Computed values

## hydroxylated rutile SnO2(110), with 4.7 terminal OH and 4.7 bridging OH per nm², ordered monolayer of the aminosilane C10H17NSi (O-H* + R-SiMe2(NMe2) → O-SiMe2R* + HNMe2, R = phenyl)
rev-vdW-DF2 results
remark: not checked against measurements; sensitive to the slab's thickness; a small difference, which magnifies errors
grafting energy per additional molecule between grafting densities of 2.33 and 3.11 nm⁻² (negative = favourable): 1.2 eV